Simulation summary

Compound & Case & Method & Remark & Adsorbate net charge from Bader charge analysis [e] & Change in surface work function after adsorption [eV] & Highest adsorbate normal-mode frequency (harmonic approximation) [1/cm] \\
\hline
(CH$_{3}$)$_{3}$CNH$_{2}$ adsorbed on the (110) face of molybdenum already covered with 2.3 cyclopentadienyl ligands per square nanometer & 1.75 nm² surface supercell & rev-vdW-DF2 & - & 0.00 & -0.29 & 3361 \\
SiHCl$_{2}$(ads) on Si-terminated t-WSi$_{2}$(112) (Cl precoverage = 8.0 nm⁻²) & 1.24 nm² surface supercell & rev-vdW-DF2 & the surface itself rearranges; the layer rearranges into a lower form than its reference; the layer has a lower arrangement that the search missed; may include a further rebuilding of the surface & -0.02 & 0.19 & 2203 \\